At the r²SCAN level, a carbon–tin defect pair (C$_\text{Si}$–Sn$_\text{Si}$) in alpha-quartz SiO$_2$ (P3$_2$21) (lowest-energy configuration for each charge state) (remark: its two charges lie on unlike sites or axes; not checked against measurements) shows a (0/1+) CTL above the VBM of 0.09 eV, a pressure coefficient of the (+1/0) charge transition level with respect to the valence band edge of -77 meV/GPa and a shift per unit pressure of the (+1/0) trap depth measured from the conduction band edge, E$_C$ − E$_T$ of 170 meV/GPa. At the harmonic transition-state theory on rev-vdW-DF2 level, the elementary step BH$_2$I* + * → BH$_2$* + I* on Mo(111) (remark: this method missed its lab check on barriers; no saddle was found on the path) shows a log10 of the forward rate coefficient in s⁻¹ at 200 °C of 12.8, a log10 of the forward rate coefficient in s⁻¹ at 300 °C of 12.9, a log10 of the forward rate coefficient in s⁻¹ at 400 °C of 13.1 and a common logarithm of the reaction probability per molecule striking the surface from the gas at 300 °C of 0.0.